First-principles data

## Ge5Si8Sn3 (Cm, #8), substitutional P impurity at the Si site (site 7 of 8), 1 in 16
LDA results
DOS near EF (about ±0.4 eV): 0.192 states/eV per atom

## Sr4Cu4BiSb3 (Imm2)
r²SCAN+D3(BJ)-ATM results
ΔH_mix relative to SrCuBi (P63/mmc) and SrCuSb (P63/mmc): 1.499 meV atom⁻¹

## HfS3SeTa (Pm, #6), two-dimensional crystal, 2 layers
TM results
theoretical bandgap energy: 0.00 eV

## NiV2Se4 (C2/m), (010) surface, 6.7 Å film
r²SCAN+rVV10 results
remark: doubtful: it includes the strain energy of another functional's geometry
γ_surf: 0.82 J/m2

## SSe3Sn4Te4 (Cm, #8)
rVV10 results
heat of formation: -0.24 eV/atom

## Ca2HfP3Pt7 (I-4m2, #119), neutral Pt vacancy (site 4 of 4), 26-atom cell, from the pure elements
PBEsol results
ΔEf: 1.83 eV

## SeTeY2 (P63/mmc, #194), substitutional P impurity at the Se site, 1 in 8
r2SCAN results
substitution energy E_sub: -0.34 eV

## chalcopyrite P2SnZn (I-42d, #122), substitutional Si impurity at the Sn site, 1 in 8
r2SCAN results
unit-cell edge length a: 5.617 Å
c-axis lattice parameter: 11.20 Å
average distance from the impurity site to the 4 nearest atoms: 2.290 Å
change in average atomic volume: -2.147 %

## FeTa5 (P4/mmm, #123)
PBEsol results
DOS near EF (about ±0.2 eV): 0.831 states/eV per atom
DOS spin polarization near EF: 5.64 %
Voigt–Reuss–Hill shear modulus: 70.13 GPa
Young's modulus (Voigt–Reuss–Hill average): 189.8 GPa
elastic modulus C11: 306.1 GPa
elastic modulus C12: 184.3 GPa

## Co4CuTi (F-43m, #216), substitutional Pt impurity at the Cu site, 1 in 4
PBEsol results
remark: doubtful
M_tot per cell: 17.45 μ_B

## GaRh5Y6 (C2/m, #12), neutral Y vacancy (next to 2 Ga, 6 Rh and 6 Y), 24-atom cell, from the pure elements
r2SCAN results
ΔEf: 1.78 eV

## FeMn2Sn (110) surface (F-43m, #216), 4.2 Å film
PBEsol results
workfunction: 4.32 eV